Calculated properties

At the AM05 level, Fe substituting for Pd (next to 4 Pd, 3 Zn and 4 Zr) in Zr2Pd4ZnAl in P-3m1 (substituted fraction x = 1/16) (remark: doubtful: it includes the strain energy of another functional's geometry) shows a ΔE_sub of 1.42 eV.
According to MS-B86bl, a neutral H vacancy in a sheet of H3OBr (35-atom cell) (remark: doubtful) has an E_vac − E_CBM of 6.10 eV.
At the PBEsol level, W substituting for vanadium in a sheet of PtV2S6 (substituted fraction x = 1/6) shows a workfunction of 5.18 eV.
According to HISS, the (11-20) TaMo2CN2 surface in P-6m2 (8.7-Å-thick slab) has a theoretical VBM–CBM gap of 0.00 eV.
At the r²SCAN level, Hf2Zr4Pt3AuNi2Al6 in Cm shows a density ρ of 9.595 g/cm^3, a mean nearest-neighbour distance of 2.627 Å, a lattice parameter along the a axis of 14.00 Å, a b-axis lattice constant of 7.249 Å, a lattice parameter c of 7.029 Å and an angle β between the conventional lattice vectors a and c of 120.1 deg.
According to PBEsol+D3(BJ)+SOC, a sheet of Sr2SeBr2 in R-3m (3 layers) has an E_vac − E_CBM of 3.31 eV.
At the rVV10 level, Na2PdCl6 in R-3 shows a V/N of 23.1 Å^3/atom.
At the HSE06 level, Ge substituting for Ga in CaMg5Ga2 in Immm (1 in 6) shows a ΔE_sub of -0.30 eV.